Crystal; Space group; Functional; Result
La5Cu3; P4/mmm, No. 123; DFT (r2SCAN); bulk elastic modulus 41 GPa
Cu2SiS3; Fdd2, No. 43; DFT (r2SCAN); V/N 17.4 Å^3/atom